Calculated properties

Within PBEsol, YFePt4 [P-6m2, hexagonal] is found to have a density of states within about 0.4 eV of the Fermi energy of 0.977 states/eV per atom, a near-EF spin polarization of -27.25 % and a largest on-site spin moment of 2.645 μ_B.